According to r2SCAN+rVV10, CsIrRhSb2 (#119) has an avg. Im ε_inter for λ from 800 to 2500 nm of 7.5. According to r²SCAN, La3Ni2Si2N3 (I4/mmm) has an avg. Im ε_inter for λ from 800 to 2500 nm of 3.4. According to r²SCAN, Pd8SnSi2 (C2/m) has an avg. Im ε_inter for λ from 800 to 2500 nm of 27. At the r²SCAN level, CuSiY2 (#38) shows an avg. Im ε_inter for λ from 800 to 2500 nm of 27. At the r²SCAN level, Hg6NaTl (#123) shows an avg. Im ε_inter for λ from 800 to 2500 nm of 35. At the r²SCAN level, NiSiTh (#109) shows an avg. Im ε_inter for λ from 800 to 2500 nm of 34. According to r²SCAN, AgAu5Cu4 (#123) has an avg. Im ε_inter for λ from 800 to 2500 nm of 8.2. At the r²SCAN level, LaIrSn3 (Pmn21) shows an avg. Im ε_inter for λ from 800 to 2500 nm of 27. According to r²SCAN, CrRh2Ti3 (#123) has an avg. Im ε_inter for λ from 800 to 2500 nm of 41. At the r²SCAN level, Nb2MoCo (P4/mmm) shows an avg. Im ε_inter for λ from 800 to 2500 nm of 37. At the r²SCAN level, Ga12Hf3Sc (#99) shows an avg. Im ε_inter for λ from 800 to 2500 nm of 32. According to r²SCAN, Ti2MoCu (P4/mmm) has an avg. Im ε_inter for λ from 800 to 2500 nm of 36.